First-principles data

DFT-r2SCAN run on cesium calcium lead fluoride (Cs3Ca2PbF9) (space group No. 164) finished: F 2p PDOS per atom integrated over occupied states = 5.8, VBM-referenced center of mass of the occupied F 2p partial DOS = -2.27 eV
DFT-r2SCAN run on GeRuS (space group No. 31) finished: formation energy relative to the convex hull = 0.0 meV per atom, cohesive energy E_c = 4.88 eV per atom, ρ = 7.16 g/cm³
DFT-r2SCAN run on Ca6Pt5Ag (space group Cmmm) finished: d_NN(Ca–Pt) = 2.97 Å, d_NN(Ca–Ag) = 3.07 Å
DFT-r2SCAN run on La2NiIr4Ge3 (space group P-4m2) finished: average atomic basin volume of lanthanum from Bader analysis = 19.9 Å³, average atomic basin volume of nickel from Bader analysis = 12.7 Å³, average atomic basin volume of iridium from Bader analysis = 21.8 Å³, average atomic basin volume of germanium from Bader analysis = 14.5 Å³
r2SCAN shifted to the HSE06 gap + SOC run on potassium bismuth telluride (K3BiTe3) (space group No. 198) finished: direct absorption coefficient at 589 nm = 20 per μm, ideal solar cell efficiency for a 0.5 μm thick absorber with direct absorption only = 25.8 %
DFT-r2SCAN run on Ca4SiP (space group P4/mmm) finished: average volume per atom = 28.4 Å³ per atom
DFT-r2SCAN run on tantalum dioxide (space group No. 141) finished: d_NN(Ta–O) = 2.01 Å
r2SCAN+U run on thallium lead uranium bromide (Tl2PbUBr8) (space group No. 2) finished: μ_0M = 0.050 T